| Compound | Symmetry | Functional | Remark | Formation energy [eV per atom] | experimental value |
|---|---|---|---|---|---|
| N2WZr | R-3m, No. 166 | LDA | doubtful: it includes the strain energy of another functional's geometry | -1.23 | - |
| BrClCr2Cu6O8 | P4mm, No. 99 | LDA | - | -1.15 | - |
| S3SeTiW | P3m1, No. 156 | r2SCAN | doubtful: it includes the strain energy of another functional's geometry | -1.03 | - |
| AgAuNi4Sn2 | R3m, No. 160 | PBEsol | - | 0.03 | - |
| Cl2CoN2Ni | Amm2, No. 38 | r2SCAN | not the ground state; doubtful: it includes the strain energy of another functional's geometry | 0.28 | - |
| HfTi2ZrO8 | Pmmm | PBEsol | - | -3.26 | - |
| Cd2S3SeZn2 | R3m, No. 160 | r2SCAN | - | -0.82 | - |
| RuMoGe2Si2 | Amm2 | PBE | - | -0.15 | - |
| TiMo2N3 | P-3m1 | r2SCAN | - | -0.91 | - |
| GeRu4Si3 | R3, No. 146 | PBE | doubtful: it includes the strain energy of another functional's geometry | -0.49 | - |
| Ge2Mo3Si4 | Fmm2, No. 42 | r2SCAN | - | -0.32 | - |
| Mg2O6SnZr | Fm-3m, No. 225 | MACE-MPA-0 (machine-learned potential) | - | -2.13 | - |
| AlAsGaN | P3m1, No. 156 | PET-OMat-S (machine-learned potential) | - | -0.26 | - |
| HfO6SnSr2 | Fm-3m, No. 225 | RPBE | doubtful: it includes the strain energy of another functional's geometry | -2.61 | - |
| Pb3S2Se3TeZn3 | P31m, No. 157 | PET-OMat-S (machine-learned potential) | - | -0.48 | - |
| HfO8Sn2Ti | C2/m, No. 12 | WC | doubtful: it includes the strain energy of another functional's geometry | -2.51 | - |
| Mg2Cd2Zn3O7 | R3m | BLYP+D3 | - | -1.86 | - |
| B2 ruthenium monosilicide | - | r2SCAN | - | -0.65 | RuSi (phase not stated): formation enthalpy = -67 kJ/mol (298 K) |
| CoFe | R-3m, No. 166 | PBEsol | - | 0.05 | - |
| HfO6SiZn2 | R3, No. 146 | SevenNet-l3i5+D3(BJ) (machine-learned potential) | - | -2.41 | - |
| Pd2CuSn | P-6m2 | rev-vdW-DF2 | - | -0.14 | - |
| NbS2Se2W | P3m1, No. 156 | r2SCAN+rVV10 | doubtful: it includes the strain energy of another functional's geometry | -0.91 | - |
| NaC12 | P6/mmm | r2SCAN | doubtful: it includes the strain energy of another functional's geometry | -0.10 | - |
| Hf2O10Zr3 | C2/m, No. 12 | PBEsol | doubtful: it includes the strain energy of another functional's geometry | -3.62 | - |